{"formula": "a-InGaZnO4 at a low density of 5.24 g/cm³", "case": "O atom (bonded to 3 In and 1 Zn at 2.03 to 2.29 Å), pristine, quenched model 6", "xc": "HSE06 on r2SCAN geometries", "remark": "such values missed their lab check; a learned potential made the glass", "¹⁷O quadrupole coupling constant (C_Q) [MHz]": -2.89}